First-principles data

At the GGA-PBEsol level, solute C at a Σ = 3 (110) twist boundary in BCC Mo (Γ = 1/0.84 atoms/nm²) (remark: the same calculation in r2SCAN missed its lab check) shows a lowest segregation energy, referenced to an interstitial site in bulk Mo (negative values favour segregation) of -1.25 eV.